Simulation summary

formula & case & theory & remark & ¹⁷O quadrupole coupling constant (C_Q) [MHz] & electric field gradient asymmetry parameter \\
\hline
InGaZnO₄ (amorphous, low density, 5.53 g/cm³) & O atom (bonded to 1 In, 2 Ga and 1 Zn at 1.83 to 2.24 Å), defect-free quenched configuration #2 & r2SCAN & such values missed their lab check; a learned potential made the glass & -3.13 & 0.78 \\